DFT results

compound	symmetry	case	functional	remark	result
GeBiSbTe4	-	two-dimensional structure	HSE06@PBE	doubtful	EA 4.52 eV
intermetallic MnGa	Pm-3m, #221	-	r2SCAN	-	net magnetic moment μ 1.74 μB per atom
VNbAs2Cl2	P2/m	+3% biaxial strain in the (010) plane	PBEsol	-	average volume per atom 19.8 Å^3/atom
gallium aluminum antimonide (GaAl2Sb3)	P3m1, #156	-	PET-OMAD-S (machine-learned potential)	-	softest optical mode frequency at q = 0 (negative if unstable) 43.38 1/cm